Simulation summary

* YThAu2 (Amm2): DFT-r2SCAN V/N 25.2 Å^3/atom
* Ba2InNbO6 (Fm-3m): r2SCAN+rVV10 V/N 14.2 Å^3/atom
* D019 YMg<sub>3</sub>: DFT-r2SCAN V/N 25.1 Å^3/atom
* CuScTe2 (I-42d): r2SCAN+rVV10 V/N 29.9 Å^3/atom
* Ag<sub>8</sub>Cr<sub>3</sub>O<sub>13</sub> (silver chromium oxide) (No. 81): r2SCAN+U V/N 14.9 Å^3/atom
* CuMo2N3 (P-6m2): r2SCAN+rVV10 V/N 10.6 Å^3/atom
* Pd<sub>6</sub>B (palladium boride) (No. 13): DFT-r2SCAN V/N 14.0 Å^3/atom
* KAgCa<sub>2</sub>Cl<sub>6</sub> (potassium silver calcium chloride) (No. 26): r2SCAN+rVV10 V/N 26.0 Å^3/atom